PET-OMat-S (machine-learned potential) gives Ag1 Cu1 Sn2 (P4/mmm) (remark: without LO-TO splitting) a highest optical phonon frequency at Γ of 114 1/cm.